First-principles data

transition-state theory on PBEsol gives Rh/Rh(111), single adatom at a B-type step with alternating Rh and Ge edge atoms (remark: the same calculation in r2SCAN+rVV10 missed its lab check on barriers; the adatom is metastable, as it's lower once it enters or rearranges the surface; the added element's arrangement is assumed) a downhill hop rate across the step edge, per path, 25 °C of 100 s⁻¹, a downhill hop rate across the step edge, per path, 100 °C of 12000 s⁻¹, a downhill hop rate across the step edge, per path, 250 °C of 2.8e+06 s⁻¹ and a downhill hop rate across the step edge, per path, 400 °C of 5.7e+07 s⁻¹.

transition-state theory on r2SCAN+rVV10 predicts that a single Au adatom at a close-packed step on the Cu(100) surface (remark: this method missed its lab check on barriers) has a downhill hop rate across the step edge, per path, 25 °C of 0.032 s⁻¹, a downhill hop rate across the step edge, per path, 100 °C of 19 s⁻¹, a downhill hop rate across the step edge, per path, 250 °C of 28000 s⁻¹ and a downhill hop rate across the step edge, per path, 400 °C of 1.6e+06 s⁻¹.

transition-state theory on PBEsol with r2SCAN+rVV10's prefactor gives Ir/Ir(111), single adatom at a B-type step with alternating Ir and W edge atoms (remark: the same calculation in r2SCAN+rVV10 missed its lab check on barriers; the added element's arrangement is assumed) a downhill hop rate across the step edge, per path, 25 °C of 2.2e+06 s⁻¹, a downhill hop rate across the step edge, per path, 100 °C of 3.3e+07 s⁻¹, a downhill hop rate across the step edge, per path, 250 °C of 7.4e+08 s⁻¹ and a downhill hop rate across the step edge, per path, 400 °C of 4.2e+09 s⁻¹.